At the r2SCAN+rVV10 level, the band of the bend of OH bonded to Hf (one mode per cell) at the reacting site after the step Hf-O-H* + Ti(OMe)4 → Hf-O-Ti(OMe)3* + MeOH (earlier: HfCl4 binds at O-H and loses Cl as HCl, then H2O replaces the grafted group's Cl with OH, releasing HCl (three times)) on α-cristobalite SiO2(101) surface with 4.9 single silanol groups per nm² (1.6 nm² cell) (remark: not checked against measurements; the product may have lower forms; less sure, as it couples to atoms that were held) shows an infrared intensity (per cell, field normal to the surface) of 98 km/mol.